r2SCAN+rVV10 gives Nb2VTe4 (niobium vanadium telluride) (P21/m) a largest atomic moment of 2.09 μB, a magnetisation of 0.00 T, a size of the spin polarisation at Fermi level of 0.00 % and a lead of parallel spins over the best other order of -85 meV per magnetic atom.
r²SCAN predicts that RbCoO2 (rubidium cobalt oxide) (Pna21) has a largest atomic moment of 2.52 μB, a magnetisation of 0.00 T and a lead of parallel spins over the best other order of -275.8 meV per magnetic atom.
r2SCAN+U predicts that BaCuFeF6 (P21/c) (remark: the magnetic order is undecided) has a largest atomic moment of 3.40 μB, a magnetisation of 0.00 T and a lead of parallel spins over the best other order of -20 meV per magnetic atom.
r²SCAN predicts that Y4B (yttrium boride) (Cmcm) (remark: the magnetic order is undecided) has a largest atomic moment of 0.46 μB, a magnetisation of 0.20 T, a size of the spin polarisation at Fermi level of 3 % and a lead of parallel spins over the best other order of 0.0 meV per magnetic atom.
r2SCAN+rVV10 predicts that Ru2O2(SO4) (P42/mbc) has a largest atomic moment of 0.88 μB, a magnetisation of 0.00 T and a lead of parallel spins over the best other order of -103 meV per magnetic atom.
r2SCAN+U gives NiFeHfO5 (nickel iron hafnium oxide) (Pmmn) a largest atomic moment of 3.77 μB, a magnetisation of 0.00 T and a lead of parallel spins over the best other order of -85 meV per magnetic atom.
r2SCAN+U gives SrMn3O4 (strontium manganese oxide) (Pnma) a largest atomic moment of 4.23 μB, a magnetisation of 0.00 T and a lead of parallel spins over the best other order of -64 meV per magnetic atom.
r2SCAN+U gives Li2MgFeO4 (lithium magnesium iron oxide) (P2/c) a largest atomic moment of 3.31 μB, a magnetisation of 0.00 T and a lead of parallel spins over the best other order of -39 meV per magnetic atom.
r2SCAN+U predicts that Ni2TiSiO6 (P21/c) (remark: the magnetic order is undecided) has a largest atomic moment of 1.72 μB, a magnetisation of 0.22 T and a lead of parallel spins over the best other order of -3 meV per magnetic atom.
r2SCAN+rVV10 gives Mn2Au3Sb3 (manganese gold antimonide) (C2/m) a largest atomic moment of 4.02 μB, a magnetisation of 0.00 T, a size of the spin polarisation at Fermi level of 0.00 % and a lead of parallel spins over the best other order of -19 meV per magnetic atom.
r²SCAN predicts that Fe2AgGe (iron silver germanide) (P3) (remark: the magnetic order is undecided) has a largest atomic moment of 2.71 μB, a magnetisation of 0.86 T, a size of the spin polarisation at Fermi level of 11 % and a lead of parallel spins over the best other order of 0.0 meV per magnetic atom.
r²SCAN predicts that Ho2ScGe2 (P4/mbm) (remark: 4f moments left out; the magnetic order is undecided) has a largest atomic moment of 0.14 μB, a magnetisation of 0.05 T, a size of the spin polarisation at Fermi level of 4 % and a lead of parallel spins over the best other order of 3 meV per magnetic atom.